| Crystal | Space group | Case | Functional | Remark | Result |
|---|---|---|---|---|---|
| AlN (aluminum nitride) | - | Li_Al-Be_Al, charge -1, spin 1, about C1 symmetry, nucleus: Al with 4 N at 1.87 to 1.91 Å, 4.64 Å from the atom with the most spin | HSE06 | - | e²qQ/h of ²⁷Al 5.03 MHz; η 0.43; atomic spin population (Voronoi partitioning) -0.003 electrons; s-orbital spin population in the atom's PAW sphere -0.003 electrons; local p-channel spin population (PAW-sphere projection) -0.005 electrons; d-projected spin magnetization within the atom's PAW sphere 0.003 electrons |
| alpha-alumina | R-3c, rhombohedral | Y_Al-Cl_O, charge 0, spin 1/2, about C1 symmetry, nucleus: Al with 5 O at 1.78 to 2.03 Å and 1 Cl at 2.12 Å, 4.15 Å from the atom with the most spin | PBEsol on HSE06 geometries | this charge is never the stable one | e²qQ/h of ²⁷Al -5.87 MHz; atomic spin population (Voronoi partitioning) 0.028 electrons |